* NbZrO4 in P-4m2, +2.4% biaxial strain in the (001) plane: BLYP energy relative to the unstrained cell 20.42 meV/atom, mean in-plane stress, positive in tension 11.40 GPa
* Sn4Ni3 in C2/m, monoclinic, (100) in-plane biaxial strain of -3%, no out-of-plane cell relaxation: PET-OMat-S (machine-learned potential) energy relative to the unstrained cell 25.85 meV/atom, mean in-plane stress, positive in tension -8.227 GPa
* ordered Ba0.5Ca0.5TiO3 in P4/mmm, tetragonal, ε_biax = -1.2% in the (110) plane: DFT (LDA) energy relative to the unstrained cell 4.511 meV/atom, mean in-plane stress, positive in tension -5.075 GPa
* Nb5ZrCN5 in P4mm, tetragonal, +1.6% axial strain along [001] at fixed cross-section: DFT-PBEsol (remark: doubtful) energy relative to the unstrained cell 4.720 meV/atom
* Si3Sn in P-4m2, +1.6% biaxial strain in the (001) plane: DFT (LDA) energy relative to the unstrained cell 4.747 meV/atom, mean in-plane stress, positive in tension 2.040 GPa
* GaInAsSb in P3m1, +1.5% biaxial strain in the (0001) plane, other dimensions held: DFT-PBE energy relative to the unstrained cell 4.508 meV/atom, mean in-plane stress, positive in tension 1.551 GPa
* ordered Bi2Te1.5Se1.5, free-standing 2D crystal, +0.75% equibiaxial in-plane strain: MACE-MPA-0 (machine-learned potential) energy relative to the unstrained cell 0.784 meV/atom, mean in-plane stress, positive in tension 0.507 N/m
* GeSiN2O in Cm, monoclinic, +1.5% [100] uniaxial strain: PET-MAD-S 1.6 (machine-learned potential) energy relative to the unstrained cell 1.590 meV/atom, uniaxial stress, positive in tension 2.692 GPa
* In6Se7 in P21/m, +2.4% biaxial strain in the (001) plane: PET-OMAD-S (machine-learned potential) energy relative to the unstrained cell 5.767 meV/atom, mean in-plane stress, positive in tension 1.448 GPa
* zinc-blende ZnSe in F-43m, -1% biaxial strain in the (001) plane: RPBE+D3 energy relative to the unstrained cell 1.182 meV/atom, mean in-plane stress, positive in tension -0.702 GPa
* ordered Li2Si0.5Ge0.5O3 in Cm, monoclinic, +1.2% [001] uniaxial strain: PET-OMat-S (machine-learned potential) energy relative to the unstrained cell 0.580 meV/atom, uniaxial stress, positive in tension 1.460 GPa
* WTi2Ta3N6 in P3, trigonal, ε_biax = +1.2% in the (0001) plane: CHGNet 0.3.0 (machine-learned potential) energy relative to the unstrained cell 6.577 meV/atom, mean in-plane stress, positive in tension 2.688 GPa
* ordered In0.25Ga0.75Te0.25Se0.75 in P3m1, trigonal, ε_biax = -0.75% in the (0001) plane: PBE+D3(BJ) energy relative to the unstrained cell 0.985 meV/atom, mean in-plane stress, positive in tension -0.724 GPa
* cubic BaSnO3 in Pm-3m, +3% biaxial strain in the (111) plane, other dimensions held: DFT-PBE energy relative to the unstrained cell 23.06 meV/atom, mean in-plane stress, positive in tension 8.149 GPa
* BiSbS3, free-standing 2D crystal, uniaxial strain of +0.75% in the sheet plane, transverse to the shortest primitive vector: DFT-r2SCAN energy relative to the unstrained cell 0.320 meV/atom, uniaxial stress, positive in tension 0.551 N/m
* ordered Mg0.75Cd0.125Zn0.125O in P4/mmm, tetragonal, ε_biax = +1.5% in the (001) plane: DFT-PBE energy relative to the unstrained cell 3.379 meV/atom, mean in-plane stress, positive in tension 3.561 GPa
* ScVGe4 in F222, +1% biaxial strain in the (010) plane: PET-OMat-S (machine-learned potential) energy relative to the unstrained cell 2.403 meV/atom, mean in-plane stress, positive in tension 2.290 GPa
* 4H-Ge in P63/mmc, -3% biaxial strain in the (10-10) plane: GFN1-xTB (tight binding) energy relative to the unstrained cell 16.82 meV/atom, mean in-plane stress, positive in tension -3.552 GPa
* Sn6Mn6Y in P6/mmm, hexagonal, +1.2% [0001] uniaxial strain: SevenNet-l3i5 (machine-learned potential) energy relative to the unstrained cell 1.513 meV/atom, uniaxial stress, positive in tension 2.214 GPa
* RuVO4 in Cmmm, orthorhombic, +2.4% [001] uniaxial strain: DFT (LDA) (remark: doubtful: it includes the strain energy of another functional's geometry) energy relative to the unstrained cell 13.95 meV/atom
* ferroelectric CsH2PO4, ε_biax = -0.8% in the (001) plane: PET-OMat-S (machine-learned potential) energy relative to the unstrained cell 0.361 meV/atom, mean in-plane stress, positive in tension -0.473 GPa
* Al2InLa2Sb in Imm2, orthorhombic, ε_biax = -2% in the (001) plane: DFT-r2SCAN energy relative to the unstrained cell 7.752 meV/atom, mean in-plane stress, positive in tension -2.261 GPa
* MgTlH3 in Pm-3m, +3% biaxial strain in the (110) plane: DFT-PBE energy relative to the unstrained cell 5.932 meV/atom, mean in-plane stress, positive in tension 2.463 GPa
* Ni2FeMoP2 in Amm2, orthorhombic, ε_biax = -2% in the (001) plane: SevenNet-0 (machine-learned potential) energy relative to the unstrained cell 7.126 meV/atom, mean in-plane stress, positive in tension -4.999 GPa